We ran DFT (PBEsol) on Pd5AuAgIn5 in Cm (-0.5% biaxial strain in the (100) plane) and found that its volume is 19.9 Å³ per atom.